Calculated properties

With PBEsol, we obtain for a neutral Be vacancy defect (site 1 of 2) in Be2Mn (space group P63/mmc) (simulation box of 36 atoms) a D(E) averaged from about 0.4 eV below to about 0.4 eV above E_F of 0.625 states/eV per atom.
With Stillinger-Weber (force field), we obtain for Cd4ZnSe4S (space group Cm) an isotropic aggregate V_S of 2.444 km/s and an elastic-constant Debye temperature T_D of 273.1 K.